crystal, space group, system, functional, result
Sn₂GeSiO₈, Cmm2, -, PBE, m_h* (harmonic average over directions) 1.569 m_e
Ta2O5, Cmmm, +0.5% biaxial strain in the (100) plane, r2SCAN+rVV10, m_h* (harmonic average over directions) 2.125 m_e; strain energy E_s 0.980 meV atom⁻¹; mean in-plane normal stress in the tension-positive convention 2.547 GPa
MgZn₂O₃, Cmc2₁, "+3% (001) biaxial strain, out-of-plane dimension fixed", PBE+D3(BJ), m_h* (harmonic average over directions) 0.754 m_e
Zr₃GeO₈, P-4m2, -, PBEsol, m_h* (harmonic average over directions) 1.277 m_e